DFT results

monoclinic Ga2O3, vacancy-sulfur pair (VO–SO), O sites: CN = 3 to Ga, d_avg = 1.91 Å, and CN = 4 to Ga, d_avg = 2.01 Å, M = 1 μB (q = +3), 0 μB (q = +2)
functional: DD-r²SCAN
remark: one charge is never the lowest (negative U); the same atoms are lower as another defect; the pair isn't bound at some charges; such barriers missed their lab check, and real ones can be far lower
Marcus capture barrier (electron capture at charge +3): 1.98 eV

ordered Hf0.5Zr0.5O2 (space group Pc, monoclinic), hydrogen-vacancy pair (H_i–V_O), on the O sublattice with 2 Hf and 2 Zr neighbours, average bond length 2.19 Å, total magnetization 1 μB for q = 0 and 0 μB for q = -1, in a metastable structure at q = 0
functional: DD-r²SCAN
remark: one charge is never the lowest (negative U); one vibration describes it poorly; such barriers missed their lab check, and real ones can be far lower
Marcus capture barrier (electron capture at charge 0): 0.00 eV

quartz (SiO2) (space group P3221, trigonal), silver atom occupying a silicon lattice site (AgSi), spin magnetic moments of 1 and 0 μB in charge states 0 and -1, respectively
functional: hybrid DFT (HSE06)
remark: a lower electronic state was found; such barriers missed their lab check, and real ones can be far lower
Marcus capture barrier (hole capture at charge -1): 0.31 eV

c-Si, iron-aluminum pair (Fe_i–Al_Si), spin magnetic moments of 4 and 3 μB in charge states +1 and 0, respectively
functional: hybrid DFT (HSE06)
remark: such barriers missed their lab check, and real ones can be far lower
Marcus capture barrier (electron capture at charge +1): 1.77 eV
Marcus capture barrier (hole capture at charge 0): 0.01 eV

wurtzite GaN (space group P63mc, hexagonal), vacancy-magnesium pair (VGa–MgGa), overall spin moment 2 μB when the defect charge is 0, 3 μB when it is -1, metastable arrangement when it is 0
functional: DD-r²SCAN
remark: may be a broken-symmetry spin state; the spin is unsure; the carrier's state changes on the way, so the curve is extrapolated; the carrier changes its orbital on the way; such barriers missed their lab check, and real ones can be far lower
Marcus capture barrier (electron capture at charge 0): 1.52 eV

α-Al2O3 (space group R-3c, rhombohedral), tungsten interstitial defect (W_i), spin magnetic moments of 2 and 1 μB in charge states +2 and +1, respectively
functional: hybrid DFT (HSE06)
remark: such barriers missed their lab check, and real ones can be far lower
Marcus capture barrier (electron capture at charge +2): 0.55 eV

4H-SiC, fluorine-carbon pair (FC–CSi), at the h site of Si and the k site of C, spin moment 1 μB in charge state +2 and 0 μB in charge state +1
functional: HISS
remark: may be a broken-symmetry spin state; other motions may carry the capture; one vibration describes it poorly; the carrier moves to other atoms on the way, and a lower barrier may exist; such barriers missed their lab check, and real ones can be far lower
Marcus capture barrier (electron capture at charge +2): 0.30 eV

diamond-cubic Ge (space group Fd-3m, cubic), sulfur-gallium pair (SGe–GaGe), spin magnetic moments of 0 and 1 μB in charge states +1 and 0, respectively
functional: HISS
remark: such barriers missed their lab check, and real ones can be far lower
Marcus capture barrier (electron capture at charge +1): 0.22 eV

sinoite (Si2N2O), boron atom occupying a silicon lattice site (BSi), spin magnetic moments of 2 and 1 μB in charge states +1 and 0, respectively
functional: hybrid DFT (HSE06)
remark: the carrier changes its orbital on the way; from an extrapolated curve; such barriers missed their lab check, and real ones can be far lower
Marcus capture barrier (hole capture at charge 0): 0.10 eV

baddeleyite-type HfO2, vacancy-tungsten pair (VHf–WHf), overall spin moment 1 μB when the defect charge is +1, 0 μB when it is 0, metastable arrangement when it is 0
functional: DD-r²SCAN
remark: one charge is never the lowest (negative U); such barriers missed their lab check, and real ones can be far lower
Marcus capture barrier (electron capture at charge +1): 1.10 eV

antiferrodistortive SrTiO3, rhenium atom occupying a titanium lattice site (ReTi), spin magnetic moments of 0 and 1 μB in charge states +3 and +2, respectively
functional: DFT (r2SCAN)
remark: the carrier changes its orbital on the way; depends on the cell's size; may include a distortion of the host itself; such barriers missed their lab check, and real ones can be far lower
Marcus capture barrier (electron capture at charge +3): 0.00 eV
classical capture barrier from the configuration-coordinate curves (hole capture at charge +2): 0.20 eV
Marcus capture barrier (hole capture at charge +2): 0.24 eV

cubic Y2O3, copper atom occupying an yttrium lattice site (CuY), 6-fold O-coordinated Y site, mean distance 2.28 Å, total magnetic moment 2 μB for q = 0 and 1 μB for q = -1, metastable configuration for q = -1
functional: hybrid DFT (HSE06)
remark: such barriers missed their lab check, and real ones can be far lower
Marcus capture barrier (electron capture at charge 0): 1.88 eV

rutile TiO2 (space group P42/mnm, tetragonal), iridium atom occupying a titanium lattice site (IrTi), spin magnetic moments of 2 and 3 μB in charge states +3 and +2, respectively
functional: DFT (r2SCAN)
remark: the spin is unsure; the carrier changes its orbital on the way; depends on the cell's size; from an extrapolated curve; such barriers missed their lab check, and real ones can be far lower
Marcus capture barrier (electron capture at charge +3): 1.27 eV

zincblende GaAs (space group F-43m, cubic), silver atom occupying a gallium lattice site (AgGa), spin magnetic moments of 2 and 1 μB in charge states 0 and -1, respectively
functional: DD-r²SCAN
remark: the carrier changes its orbital on the way; such barriers missed their lab check, and real ones can be far lower
Marcus capture barrier (electron capture at charge 0): 2.49 eV
Marcus capture barrier (hole capture at charge -1): 0.21 eV

monoclinic ZrO2 (space group P21/c), Fe on Zr's site, net spin 5 μB at charge -1 and 4 μB at charge -2
functional: DFT (r2SCAN)
remark: such barriers missed their lab check, and real ones can be far lower
Marcus capture barrier (electron capture at charge -1): 0.03 eV